| crystal | system | theory | remark | shortest edge of the pseudocubic cell [Å] | middle edge of the pseudocubic cell [Å] | longest edge of the pseudocubic cell [Å] |
|---|---|---|---|---|---|---|
| Ba/Nb co-doped orthorhombic Pbcn HfO2 with 6.25% Ba and 12.5% Nb on the cation sites | stress-free, one quasi-random Hf26Nb4Ba2O64 cell | DFT-PBEsol | not checked against measurements | 4.938 | 5.219 | 5.668 |
| antipolar orthorhombic (Pbca) ZrO2 with Al on 12.5% of the cation sites and compensating vacancies on 3.12% of the O sites | clamped to the polar phase's (001) plane at 0% biaxial strain, in its own lowest orientation, one quasi-random Zr28Al4O62 cell | DFT (LDA) | not checked against measurements | 4.965 | 4.984 | 5.170 |
| polar orthorhombic (Pca21) ZrO2 with Y on 12.5% of the cation sites and compensating vacancies on 3.12% of the O sites | clamped to the polar phase's (001) plane at 0% biaxial strain, in its own lowest orientation, one quasi-random Zr28Y4O62 cell | DFT-PBEsol | not checked against measurements | 5.090 | 5.140 | 5.268 |
| monoclinic (P21/c) Hf0.5Zr0.5O2 with Y on 12.5% of cation sites and F on 6.25% of anion sites | stress-free, one quasi-random Hf14Zr14Y4O60F4 cell | DFT-PBEsol | not checked against measurements | 5.173 | 5.211 | 5.329 |
| Lu-substituted polar orthorhombic ZrO2 with Lu on 6.25% of cation sites and 1.56% of the O sites vacant to compensate it | clamped to the polar phase's (001) plane at +2% biaxial strain, in its own lowest orientation, one quasi-random Zr30Lu2O63 cell | r²SCAN+rVV10 | not checked against measurements | 5.012 | 5.172 | 5.380 |
| P42/nmc tetragonal ZrO2:(Y,H), Y on 3.12% of cation sites, H on 1.56% of anion sites | stress-free, one quasi-random Zr31YO63H cell | hybrid DFT (HSE06) | not checked against measurements | 5.081 | 5.081 | 5.203 |
| orthorhombic antipolar HfO2 (space group No. 61, Pbca) containing strontium on 6.25% and molybdenum on 6.25% of its cation sites | stress-free, one quasi-random Hf28Sr2Mo2O64 cell | DFT (r2SCAN) | not checked against measurements | 5.038 | 5.096 | 5.241 |
| polar orthorhombic (Pca21) Hf0.5Zr0.5O2 with Be on 3.12% of the cation sites and compensating vacancies on 1.56% of the O sites | clamped to the polar phase's (111) plane at 0% biaxial strain, in its own lowest orientation, one quasi-random Zr16Hf15BeO63 cell | DFT (LDA) | not checked against measurements | 5.002 | 5.026 | 5.192 |
| Y-substituted polar orthorhombic HfO2 with Y on 6.25% of cation sites and 1.56% of the O sites vacant to compensate it | clamped to the polar phase's (111) plane at +2% biaxial strain, in its own lowest orientation, one quasi-random Hf30Y2O63 cell | DFT (LDA) | not checked against measurements | 5.035 | 5.060 | 5.232 |
| tetragonal P42/nmc ZrO2 with C occupying 3.12% of anion sites and compensating V_O on 3.12% of O sites | stress-free, Zr32C2O60 cell | DFT (LDA) | not checked against measurements | 5.043 | 5.050 | 5.079 |
| antipolar orthorhombic (Pbca) HfO2 with N on 3.12% of the anion sites and H on 3.12% of the anion sites | stress-free, Hf32O60N2H2 cell | DFT-PBEsol | not checked against measurements | 4.993 | 5.061 | 5.213 |
| P42/nmc tetragonal Hf0.5Zr0.5O2:(Sc,F), Sc on 3.12% of cation sites, F on 1.56% of anion sites | stress-free, one quasi-random Zr16Hf15ScO63F cell | DFT (r2SCAN) | not checked against measurements | 5.077 | 5.077 | 5.214 |
| antipolar orthorhombic (Pbca) Hf0.25Zr0.75O2 doped with 6.25 cat.% Sr, charge-compensated by oxygen vacancies on 3.12% of the O sites | stress-free, one quasi-random Zr23Hf7Sr2O62 cell | DFT (r2SCAN) | not checked against measurements | 5.042 | 5.142 | 5.288 |
| non-polar orthorhombic (Pbcn) HfO2 with Ti on 6.25% of the cation sites | clamped to the polar phase's (001) plane at 0% biaxial strain, in its own lowest orientation, one quasi-random Hf30Ti2O64 cell | DFT-PBEsol | not checked against measurements | 4.999 | 5.219 | 5.600 |
| tetragonal (P42/nmc) HfO2 with Ca on 6.25% of the cation sites and Nb on 12.5% of the cation sites | stress-free, one quasi-random Hf26Nb4Ca2O64 cell | DFT (r2SCAN) | not checked against measurements; the tetragonal cell is distorted, and is tetragonal only on average | 5.067 | 5.082 | 5.311 |
| monoclinic (P21/c) Hf0.5Zr0.5O2 with Eu on 12.5% of the cation sites and compensating vacancies on 3.12% of the O sites | stress-free, one quasi-random Hf14Zr14Eu4O62 cell | r²SCAN+rVV10 | not checked against measurements | 5.167 | 5.235 | 5.317 |
| monoclinic (P21/c) Hf0.5Zr0.5O2 with C on 3.12% of the anion sites and compensating vacancies on 3.12% of the O sites | stress-free, one quasi-random Hf16Zr16C2O60 cell | r²SCAN+rVV10 | not checked against measurements | 5.125 | 5.210 | 5.296 |
| La-substituted polar orthorhombic HfO2 with La on 12.5% of cation sites and 3.12% of the O sites vacant to compensate it | clamped to the polar phase's (111) plane at 0% biaxial strain, in its own lowest orientation, one quasi-random Hf28La4O62 cell | DFT (r2SCAN) | not checked against measurements | 5.119 | 5.157 | 5.277 |
| antipolar orthorhombic (Pbca) Hf0.5Zr0.5O2 with La on 6.25% of the cation sites, Gd on 6.25% of the cation sites and compensating vacancies on 3.12% of the O sites | stress-free, one quasi-random Hf14Zr14La2Gd2O62 cell | DFT-PBEsol | not checked against measurements | 5.077 | 5.142 | 5.272 |
| Sc-substituted polar orthorhombic HfO2 with Sc on 6.25% of cation sites and 1.56% of the O sites vacant to compensate it | clamped to the polar phase's (111) plane at -2% biaxial strain, in its own lowest orientation, one quasi-random Hf30Sc2O63 cell | DFT (r2SCAN) | not checked against measurements | 5.002 | 5.038 | 5.191 |
| monoclinic (P21/c) HfO2 with La on 3.12% of the cation sites and V on 3.12% of the cation sites | stress-free, one quasi-random Hf30LaVO64 cell | DFT-PBEsol | not checked against measurements | 5.106 | 5.187 | 5.272 |
| antipolar orthorhombic (Pbca) ZrO2 doped with 6.25 cat.% Ga, charge-compensated by oxygen vacancies on 1.56% of the O sites | clamped to the polar phase's (001) plane at -3% biaxial strain, in its own lowest orientation, one quasi-random Zr30Ga2O63 cell | DFT-PBEsol | not checked against measurements | 4.890 | 5.090 | 5.275 |
| orthorhombic antipolar HfO2 (space group No. 61, Pbca) containing lanthanum on 6.25% and niobium on 6.25% of its cation sites | clamped to the polar phase's (001) plane at +2% biaxial strain, in its own lowest orientation, one quasi-random Hf28La2Nb2O64 cell | DFT-PBEsol | not checked against measurements | 4.947 | 5.158 | 5.357 |
| antipolar orthorhombic (Pbca) Hf0.5Zr0.5O2 with Ce on 12.5% of the cation sites | clamped to the polar phase's (111) plane at -2% biaxial strain, in its own lowest orientation, one quasi-random Hf14Zr14Ce4O64 cell | DFT (r2SCAN) | not checked against measurements | 5.059 | 5.109 | 5.248 |
| antipolar orthorhombic (Pbca) Hf0.25Zr0.75O2 with Mg on 3.12% of the cation sites and compensating vacancies on 1.56% of the O sites | stress-free, one quasi-random Zr24Hf7MgO63 cell | r²SCAN+rVV10 | not checked against measurements | 5.021 | 5.086 | 5.242 |
| polar orthorhombic Hf0.5Zr0.5O2 with Sn substituting for 6.25% of the cations | clamped to the polar phase's (001) plane at +2% biaxial strain, in its own lowest orientation, one quasi-random Hf15Zr15Sn2O64 cell | r²SCAN+rVV10 | not checked against measurements | 4.985 | 5.137 | 5.360 |
| non-polar orthorhombic (Pbcn) Hf0.5Zr0.5O2 with La on 6.25% of the cation sites and Cl on 3.12% of the anion sites | stress-free, one quasi-random Hf15Zr15La2O62Cl2 cell | DFT (r2SCAN) | not checked against measurements | 5.041 | 5.264 | 5.687 |
| polar orthorhombic HfO2 with Ti substituting for 12.5% of the cations | clamped to the polar phase's (001) plane at 0% biaxial strain, in its own lowest orientation, one quasi-random Hf28Ti4O64 cell | DFT (LDA) | not checked against measurements | 4.937 | 4.968 | 5.156 |
| Ba-substituted polar orthorhombic Hf0.5Zr0.5O2 with Ba on 6.25% of cation sites and 3.12% of the O sites vacant to compensate it | clamped to the polar phase's (111) plane at -2% biaxial strain, in its own lowest orientation, one quasi-random Hf15Zr15Ba2O62 cell | DFT (LDA) | not checked against measurements | 4.953 | 5.030 | 5.201 |
| antipolar orthorhombic (Pbca) ZrO2 with Sr on 6.25% of the cation sites and compensating vacancies on 3.12% of the O sites | clamped to the polar phase's (111) plane at +2% biaxial strain, in its own lowest orientation, one quasi-random Zr30Sr2O62 cell | DFT (LDA) | not checked against measurements | 5.074 | 5.109 | 5.225 |
| antipolar orthorhombic (Pbca) HfO2 with La on 6.25% of the cation sites and V on 6.25% of the cation sites | stress-free, one quasi-random Hf28La2V2O64 cell | DFT (r2SCAN) | not checked against measurements | 5.035 | 5.093 | 5.249 |
| Hf0.25Zr0.75O2:Ti (3.12 cat%) in the monoclinic P21/c phase | stress-free, one quasi-random Zr24Hf7TiO64 cell | r²SCAN+rVV10 | not checked against measurements | 5.110 | 5.211 | 5.278 |